Calculated properties

Hf₂ZrNi₂Pd₂Sb₄ (#6); r2SCAN; N_5d(E_F) of Hf in states/(eV·Hf atom) 0.41; N_4d(E_F) of Zr in states/(eV·Zr atom) 0.46; N_3d(E_F) of Ni in states/(eV·Ni atom) 0.27; N_4d(E_F) of Pd in states/(eV·Pd atom) 0.12; N_5s(E_F) of Sb in states/(eV·Sb atom) 0.012; N_5p(E_F) of Sb in states/(eV·Sb atom) 0.11
Mn₄PdS₈ (#12); r2SCAN; N_3d(E_F) of Mn in states/(eV·Mn atom) 0.31; N_4d(E_F) of Pd in states/(eV·Pd atom) 0.50; N_3p(E_F) of S in states/(eV·S atom) 0.25